Computed values

| crystal | symmetry | system | theory | result |
|---|---|---|---|---|
| In2WO6 | P212121 | Zn_{i} | the study of a defect (r2SCAN, against HSE06's band edges, with one trapped carrier's self-interaction removed) | E_form (mid-gap Fermi level, growth conditions favoring the defect) -0.41 eV; interstitial formation energy at mid-gap (elemental reference) -1.71 eV |
| Ti3PtC | Cmcm | (010) surface | r2SCAN | WF 4.00 eV |